DFT results

Formula; Space group; Theory; Shear modulus G [GPa]; Elastic modulus [GPa]
Nb2PdSe6; C2/m; r2SCAN+rVV10; 22; 56
Al6MgO16Sc4; C2; r2SCAN meta-GGA; 87; 224
H6MgNa2Ru; Fm-3m; r2SCAN meta-GGA; 48; 115
BaGa3Ni5; Pmma; r2SCAN meta-GGA; 41; 103
B2BaNa4O30Si10Ti2; P-1; r2SCAN+rVV10; 53; 132
In2N4SnZn; Pmn21; r2SCAN+rVV10; 61; 161
YNi3Zn9; C2/m; r2SCAN meta-GGA; 53; 137
ordered Ga0.5Al1.5O3; P21; r2SCAN meta-GGA; 148; 371